## ZnMg$_3$Cd$_4$Te$_8$ (space group I$\bar{4}$m2)
PBE+rVV10L results
electron effective mass: 0.11 m_e

## In3GaSe4 (space group Pm), sheet, 1 layer
r2SCAN+D3(BJ) results
remark: doubtful
ionization potential: 6.31 eV

## Cu$_2$ClBr (space group P4$_2$cm), Ag dopant on a Cu site ($\mathrm{Ag_{Cu}}$), 1/16 substitution
PBE+D3(BJ) results
substitution energy: -0.08 eV

## CNH$_6$F (space group R3m), freestanding sheet, 2L
r2SCAN+D3(BJ) results
remark: doubtful
ionization potential: 8.15 eV